Computed values

PET-MAD-S 1.6 (machine-learned potential) gives tetragonal ordered BaMg0.75Zn0.25 [P4/mmm] a formation energy per atom of -0.1 eV/atom.

PET-OMat-S (machine-learned potential) predicts that monoclinic LaInSe2 [Pm] has a formation energy per atom of -1.4 eV/atom.

mTASK gives monoclinic Ag3P11 [Cm] (biaxial ε∥ = -1.5%, (001) plane) a harmonic mean of the directional hole effective masses of 0.338 m_0.

HLE17 predicts that monoclinic FeO4 [C2/c] (under an applied pressure of 1.5 GPa) has a strong-absorption onset (α = 10 μm⁻¹) of 1.204 eV, a spectral reflectance at 589 nm of 15.33 %, a refractive index at 589 nm of 1.442, an extinction coefficient at 589 nm of 0.921, a refractive index at 193 nm of 0.219 and an extinction coefficient at 193 nm of 1.763.

DFT-HSE06 gives tetragonal HfCo4Ge3 [I4/mmm] (remark: doubtful: it relaxed to a cell whose proportions differ from the given one's by over 8%) an electronic DOS in a window of about ±0.2 eV centered on the Fermi energy of 0.208 states/eV per atom, a spin polarization near EF of 56.61 % and a largest atomic spin magnetic moment of 1.252 μB.

MS1 predicts that tetragonal Co2Pt4AuPd [P4mm] has an electronic DOS in a window of about ±0.2 eV centered on the Fermi energy of 0.966 states/eV per atom, a spin polarization near EF of -30.63 % and a largest atomic spin magnetic moment of 2.239 μB.

DFT-r2SCAN gives tetragonal WPtCu [I4mm] (remark: doubtful: two programs disagree under PBEsol) an extinction coefficient at 589 nm of 2.941.

DFT-r2SCAN predicts that Tl2VSCl5 [I4mm] has a me* of 1.79 m_0.